Formula, Symmetry, Functional, Result
Co₃Ge₂, P6̄m2, r2SCAN, computed band gap 0.00 eV
La₃YCo, C2/m, r2SCAN, width of hyperbolic range 0.00 eV; mean interband ε2 from 800 to 2500 nm 39
K4NaNp3O8, R-3m, r²SCAN+U, plasma frequency 0.37 eV; rms Fermi velocity 1.02 ×10⁵ m/s; resistivity times mean free path 378 ×10⁻¹⁶ Ω m²; lowest plasma frequency 0.06 eV; highest plasma frequency 0.46 eV; resistivity times mean free path along best axis 256 ×10⁻¹⁶ Ω m²
AlTeBr, P2₁/c, r²SCAN+rVV10, nearest neighbours (Al–Br) 2.29 Å; nearest neighbours (Al–Te) 2.64 Å